First-principles data

DFT-r2SCAN predicts that Ag2CuAuF6 (P-1) has a magnetic moment per atom of 0.00 μB per atom.
r2SCAN+U predicts that Ba3ZrV2O9 (C2) has a magnetic moment per atom of 0.00 μB per atom.
r2SCAN+U gives alpha-silver neptunyl(V) selenite a magnetic moment per atom of 0.00 μB per atom.
DFT-r2SCAN predicts that NiPt5 (P-62m) has a magnetic moment per atom of 0.48 μB per atom.